With transition-state theory on r2SCAN+rVV10 (no better than guessing on published processes), we obtain for the initial uptake of bis(acetylacetonato)dicarbonylruthenium with no inhibitor on bare (100)-oriented TiN relative to amorphous Si₃N₄ with surface group densities of 4.3 nm⁻² for NH₂ and 4.3 nm⁻² for NH (precursor partial pressure 10 Pa) (remark: this method missed its lab check on sticking probabilities; first steps on ideal surfaces, not a film's selectivity; one patch of a glass that a learned potential made; the slab has a lower form; this approach missed its lab check on selectivity; uptake on Si3N4 may be too low; uptake on TiN(100) may be too high) a decimal log of the ratio of uptake rates on TiN(100) and on Si₃N₄ at 150 °C of 14.4, a decimal log of the ratio of uptake rates on TiN(100) and on Si₃N₄ at 250 °C of 12.2 and a decimal log of the ratio of uptake rates on TiN(100) and on Si₃N₄ at 350 °C of 10.9.